First-principles data

With r2SCAN+rVV10//rev-vdW-DF2, we obtain for CH3C(CH2)C(CH2)(CH3)O_ads on ruthenium (10-11) (remark: the same calculation in rev-vdW-DF2 missed its lab check) a formation energy taking CH4(g), H2O(g) and H2(g) as reference states of 3.82 eV. With rev-vdW-DF2, we obtain for CH2CCCHCHC_ads on iridium (211) (remark: this method missed its lab check) a reaction energy of formation from gaseous CH4 and gaseous H2 of 5.24 eV. With rev-vdW-DF2, we obtain for CHNH2 on Si/Ti-terminated Ti5Si3(0001) (remark: this method missed its lab check; the program warned about an electronic state) a formation energy taking CH4(g), NH3(g) and H2(g) as reference states of -0.22 eV. With HISS, we obtain for oxygen interstitial (O_i) in amorphous Ga-Zn oxide with Ga:Zn = 1:5 (at a site where it rests at charge 0 as a peroxide ion, with O bonded to Zn at 1.94 Å, Zn at 2.00 Å, and O bonded to Zn at 1.96 Å, Zn at 1.97 Å, Fermi level at the conduction band minimum, against ½O2) (remark: a learned potential made the glass; not checked against measurements, and a related check on crystals missed; a single hole may be bound too weakly; one site in one model) an E_form, charge state -1 of -0.52 eV. With DD-PBE0, we obtain for interstitial O in amorphous In-Zn oxide (In:Zn = 1:2) (at a site where it rests at charge 0 as a peroxide ion, with O bonded to In at 2.18 Å, In at 2.23 Å, In at 2.32 Å, and O bonded to Zn at 2.02 Å, Zn at 2.05 Å, Zn at 2.27 Å, Fermi level at the conduction band minimum, against ½O2) (remark: a learned potential made the glass; not checked against measurements, and a related check on crystals missed; one site in one model; includes a lasting rearrangement of the glass) an E_form, charge state 0 of 0.72 eV. Calculations on F-precovered Mo(110) (7.1 F per nm²) with adsorbed SiH3SiH2 (1.12 nm² cell) with optB88-vdW//rev-vdW-DF2 (remark: the same calculation in rev-vdW-DF2 missed its lab check on clean surfaces; the layer rearranges into a higher form than its reference, and a lower one may exist; an adsorbate has partly split) yield a reaction energy of formation from gaseous SiH4 and gaseous H2 of -2.64 eV and a change in adsorption energy relative to the clean surface (positive = weaker binding) of -0.55 eV. Calculations on CH3CH2C adsorbed on Si-terminated TaSi2(10-12) with RPBE//rev-vdW-DF2 (remark: the same calculation in rev-vdW-DF2 missed its lab check) yield a reaction energy of formation from gaseous CH4 and gaseous H2 of 2.82 eV. Calculations on F_O in amorphous In-Ga-Zn-O (In:Ga:Zn = 1:1:4) (mean over sites, Fermi level at the conduction band minimum, against ½F2 and ½O2) with HISS (remark: a learned potential made the glass; not checked against measurements; some of its traps are shallow in r2SCAN, and may ionise in a larger cell) yield an E_form, charge state -1 of 0.54 eV. With rev-vdW-DF2, we obtain for Mo(CH3C(CH2)(CH3)N)((CH3)3CN) adsorbed on Si-terminated hexagonal MoSi2(10-11) (remark: this method missed its lab check) a formation energy relative to Mo(s), CH4(g), NH3(g) and H2(g) of 4.48 eV. Calculations on chlorine substituting for oxygen in amorphous InGaZnO4 (at an O site originally bonded to Ga at 1.90 Å, Zn at 2.13 Å, In at 2.18 Å, In at 2.25 Å, Fermi level at the conduction band minimum, against ½Cl2 and ½O2) with DD-PBE0 (remark: a learned potential made the glass; not checked against measurements; one site in one model; the ion has left its site, so it's more like an interstitial near a neutral vacancy; includes a lasting rearrangement of the glass) yield an E_form, charge state -1 of 2.46 eV. Calculations on atomic H adsorbed on Rh(211) precovered with 9.4 NH per nm² (1.07 nm² cell) with RPBE//rev-vdW-DF2 (remark: the same calculation in rev-vdW-DF2 missed its lab check on clean surfaces) yield a ΔE_form, H2(g) reference of -0.17 eV and a change in adsorption energy relative to the clean surface (positive = weaker binding) of 0.26 eV. With r2SCAN+rVV10//rev-vdW-DF2, we obtain for TiBr adsorbed on Si-terminated TiSi(210) (axes b < c < a) (remark: the same calculation in rev-vdW-DF2 missed its lab check) an E_form (ref. Ti(s), HBr(g), H2(g)) of -1.75 eV. Calculations on amorphous indium gallium zinc oxide (In:Ga:Zn = 1:2:1 in atomic ratio) with interstitial hydrogen (mean over sites, Fermi level at the conduction band minimum, against ½H2) with DD-PBE0 (remark: a learned potential made the glass; not checked against measurements) yield an E_form, charge state +1 of -0.04 eV and an energy of formation at charge -1, taking only the hydride form for charge -1 of 0.38 eV. With r²SCAN, we obtain for an interstitial H atom close to the interface between Al2O3 and 4H-SiC(0001) (2.5 Å into the 4H-SiC from interface 1, the Si face, (0001), of 4H-SiC against Al2O3, bonded to 1 C + 1 Si at charge +1, bonded to 3 Si at charge -1, Fermi level at the VBM of 4H-SiC, against H2 molecules) (remark: one site in one model; its depth differs with its charge; not checked against measurements) an E_form(q = +1) of 0.66 eV. Calculations on adsorbed Al(CH3CH(CH3)O)(CH3) on γ-TiAl(110) with Al termination with RPBE//rev-vdW-DF2 (remark: the same calculation in rev-vdW-DF2 missed its lab check) yield a formation energy relative to Al(s), CH4(g), H2O(g) and H2(g) of 1.59 eV. With optB88-vdW//rev-vdW-DF2, we obtain for CHCHCH adsorbed on Si-terminated C54-TiSi2(111) (remark: the same calculation in rev-vdW-DF2 missed its lab check) a reaction energy of formation from gaseous CH4 and gaseous H2 of 2.91 eV. With r²SCAN, we obtain for the N_O defect in a-In-Ga-O (In/Ga = 2/1) (at an O site originally bonded to In at 2.12 Å, In at 2.15 Å, In at 2.24 Å, In at 2.26 Å, Fermi level at the conduction band minimum, against ½N2 and ½O2) (remark: a learned potential made the glass; not checked against measurements, and a related check on crystals missed; a single hole may be bound too weakly; one site in one model) an E_form, charge state 0 of 4.39 eV. With RPBE//rev-vdW-DF2, we obtain for adsorbed BC on Al-terminated Al3Ti(110) (remark: the same calculation in rev-vdW-DF2 missed its lab check) a formation energy taking BH3(g), CH4(g) and H2(g) as reference states of 1.29 eV. With HSE06 (relaxed in HSE06), we obtain for interstitial F in amorphous In-Ga-Zn oxide (In:Ga:Zn = 5:1:3) (at a site where it rests at charge -1 as a fluoride ion, with F bonded to In at 2.23 Å, In at 2.27 Å, In at 2.32 Å, Fermi level at the conduction band minimum, against ½F2) (remark: a learned potential made the glass; not checked against measurements; one site in one model) an E_form, charge state -1 of -2.42 eV. Calculations on SiH2OC(CH3)(CHC(CH3)(O)) adsorbed on Ru/Si-terminated CsCl-type RuSi(110) with rev-vdW-DF2 (remark: this method missed its lab check) yield a ΔEf [CH4(g)/H2O(g)/SiH4(g)/H2(g) reference] of 3.04 eV. Calculations on the Cl_O defect in a-In-Ga-O (In/Ga = 1/5) (at an O site originally bonded to Ga at 1.85 Å, Ga at 1.86 Å, In at 2.18 Å, Fermi level at the conduction band minimum, against ½Cl2 and ½O2) with HSE06 (remark: a learned potential made the glass; not checked against measurements; one site in one model; includes a lasting rearrangement of the glass) yield an E_form, charge state -1 of 3.48 eV. With r²SCAN, we obtain for the N_O defect in a-Ga-Zn-O (Ga/Zn = 5/1) (at an O site originally bonded to Ga at 1.80 Å, Ga at 1.83 Å, Zn at 2.03 Å, Fermi level at the conduction band minimum, against ½N2 and ½O2) (remark: a learned potential made the glass; not checked against measurements, and a related check on crystals missed; a single hole may be bound too weakly; one site in one model) an E_form, charge state 0 of 4.84 eV. With rev-vdW-DF2, we obtain for SiClOC(CH3)(CHC(CH3)(O)) surface species on Co/Si-terminated CoSi(100) (remark: this method missed its lab check) a formation energy referenced to gas-phase CH4, H2O, SiH4, HCl and H2 of 1.74 eV. Calculations on amorphous indium gallium zinc oxide (In:Ga:Zn = 4:1:1 in atomic ratio) with interstitial fluorine (at a site where it rests at charge -1 as a fluoride ion, with F bonded to In at 2.11 Å, In at 2.18 Å, Fermi level at the conduction band minimum, against ½F2) with r²SCAN (remark: a learned potential made the glass; not checked against measurements; one site in one model) yield an E_form, charge state -1 of -3.22 eV.